Calculated properties

With HSE06 ΔSCF on r2SCAN+rVV10 geometries, we obtain for a surface Hf atom (bonded to 6 O, and to Cl of the adsorbate; 1.4 Å below the adsorbate-free surface's top heavy atom) beside reacted MoOCl4 (split into Cl3MoO (on O) and Cl (on Hf)) on non-crystalline HfO₂ carrying 6.7 OH per nm² of surface (coverage 0.84 per nm²) (remark: its lab check passed, but had no case like this; one small patch, and a learned potential made the glass; other products may be lower; less sure for a transition metal in a compound) a Hf 4f7/2 binding energy shift relative to the substrate peak of 0.85 eV.